monoclinic HfO2 in P21/c, interstitial Mo, charge -3, spin 1/2, about C1 symmetry, nucleus: Hf with 7 O at 2.06 to 2.34 Å and 1 Mo at 2.73 Å, 2.73 Å from the atom with the most spin / PBEsol on HSE06 geometries (remark: hardly checked against measurements for such a metal; this charge is never the stable one; the orbital term is left out, and may be large; the isotropic part lacks core polarization) / ¹⁷⁷Hf Fermi contact hyperfine interaction: 30.5 MHz / axial part (A∥ − A_iso)/2 of the ¹⁷⁷Hf hyperfine tensor: 2.61 MHz
gas-phase EI fragmentation pathway BCl3(OH2) + e⁻ → BCl2(OH2) + Cl⁺ + 2e⁻ / PBE0-D3(BJ)//ωB97X-D3(BJ) (remark: not checked against measurements) / 0 K thermochemical limit for the reaction: 17.84 eV
clean (111) surface of rhodium, surface Rh atom (bonded to 9 Rh, and to N of the adsorbate; 0.2 Å above the adsorbate-free surface's top heavy atom) beside intact adsorbed SiMe3(NMe2), adsorbed at a surface density of 1.01 × 10¹⁴ per cm² / r²SCAN ΔSCF on r²SCAN+rVV10 geometries (remark: its lab check passed, but had no case like this) / Fermi-referenced Rh 3d5/2 XPS binding energy calibrated to a single measured peak: 307.03 eV / Rh 3d5/2 BE shift from the substrate signal: -0.19 eV / Rh 3d5/2 BE shift from the substrate line (initial-state part only): -0.32 eV / final-state (screening) contribution to the Rh 3d5/2 binding energy shift from the substrate line: 0.13 eV
otherwise hydrogen-terminated Si(001)-2×1 surface, reaction Si3H8(g) → Si3H7* + H* (dissociative adsorption) at the two atoms of one dimer (bare Si and bare Si), in-plane supercell area of 2.36 nm² / r²SCAN+rVV10 / outward dipole moment of the cell at the transition state relative to the unreacted surface: 0.14 e Å / Hirshfeld (stockholder) charge of the reacting H atom in the transition structure: -0.05 e / change in the cell's outward dipole (with the products adsorbed, from the surface before the step): 0.09 e Å
gas-phase ion-pair formation e⁻ + tBuCHO → (CH3)3CCO⁺ + H⁻ + e⁻, parent molecule: 2,2-dimethylpropanal / r²SCAN-D4//ωB97X-D3(BJ) (remark: not checked against measurements) / 0 K thermochemical limit for the reaction: 9.45 eV
dissociative attachment process e + CClBrI2 → I⁻ + CClBrI in the gas phase / r²SCAN-D4//ωB97X-D3(BJ) (remark: not checked against measurements) / 0 K thermochemical limit for the reaction: -1.61 eV
low-density amorphous InGaZnO4 (4.75 g/cm³), O atom (bonded to 1 In, 1 Ga and 1 Zn; 3.27 Å from the defect) at an O vacancy (charge +2; the missing O was bonded to 1 In and 2 Ga; nearest metals In at 2.0 Å, Ga at 2.7 Å, Ga at 3.0 Å, Ga at 3.2 Å and Ga at 3.7 Å) / HSE06 on r²SCAN geometries (remark: such values missed their lab check; a learned potential made the glass; includes a lasting rearrangement of the glass) / ¹⁷O QCC (C_Q): 5.46 MHz
O2 interstitial in amorphous In-Zn oxide with a cation ratio of In:Zn = 2:1, site bordering a void, geometry at charge 0: spin-triplet O2, both O atoms without metal bonds / DD-PBE0 (remark: a learned potential made the glass; not checked against measurements, and a related check on crystals missed; one site in one model) / (2-/0) transition level below the conduction band: 0.42 eV / (-/0) acceptor level below the conduction band: 0.89 eV / (2-/-) double acceptor level below the conduction band: -0.05 eV